First-principles data

When n-type conduction in Ba3Te2S [No. 164] is calculated with r2SCAN+SOC, the S at carrier concentration 1e+18 cm⁻³ and T = 900 K is -638 uV/K, the S at carrier concentration 1e+19 cm⁻³ and T = 900 K is -440 uV/K, the S at carrier concentration 1e+20 cm⁻³ and T = 900 K is -247 uV/K and the S at carrier concentration 1e+21 cm⁻³ and T = 900 K is -83 uV/K.
When n-type conduction in Pd4TiZr2As4 [No. 6] is calculated with r2SCAN+SOC (remark: The undoped crystal's own electrons and holes change the coefficient by 10 μV/K or more up to 10²¹ per cm³ at 300 K, up to 10²¹ at 600 K and up to 10²¹ at 900 K, and the second set's often at heavier doping and lower temperature too. Those values, of which some even have their sign reversed, hang on the overlap, and on giving electrons and holes the same relaxation time. r2SCAN can close a real gap. HSE06 gives these bands no gap), the S at carrier concentration 1e+18 cm⁻³ and T = 900 K is 6 uV/K, the S at carrier concentration 1e+19 cm⁻³ and T = 900 K is 6 uV/K, the S at carrier concentration 1e+20 cm⁻³ and T = 900 K is 3 uV/K and the S at carrier concentration 1e+21 cm⁻³ and T = 900 K is -20 uV/K.
When n-type conduction in BaLiBS3 [No. 14] is calculated with HSE06+SOC, the S at carrier concentration 1e+18 cm⁻³ and T = 900 K is -607 uV/K, the S at carrier concentration 1e+19 cm⁻³ and T = 900 K is -409 uV/K, the S at carrier concentration 1e+20 cm⁻³ and T = 900 K is -220 uV/K and the S at carrier concentration 1e+21 cm⁻³ and T = 900 K is -87 uV/K.
We ran r2SCAN+SOC on holes in K3MoO7P [No. 12] (remark: The holes are so heavy that they may hop rather than move in bands, which the calculation assumes) and found that its S at carrier concentration 1e+18 cm⁻³ and T = 900 K is 784 uV/K, its S at carrier concentration 1e+19 cm⁻³ and T = 900 K is 586 uV/K, its S at carrier concentration 1e+20 cm⁻³ and T = 900 K is 387 uV/K and its S at carrier concentration 1e+21 cm⁻³ and T = 900 K is 186 uV/K.